Calculated properties

Ga2PAs (P-4m2), +1% biaxial strain in the (100) plane by MACE-MPA-0 (machine-learned potential) -> volume per atom 23 Å³ per atom
BaSrTiSnO6 (P4/nmm) by rigid-ion Morse (force field) -> polycrystalline shear modulus in the Voigt-Reuss-Hill approximation 89.51 GPa, Hill Young's modulus E<sub>H</sub> 226.3 GPa, max. Γ phonon freq. (computed cell) 839.8 1/cm, ν<sub>VRH</sub> 0.264, polycrystalline longitudinal sound velocity 6.713 km s⁻¹, aggregate shear-wave velocity V<sub>S</sub> 3.801 km s⁻¹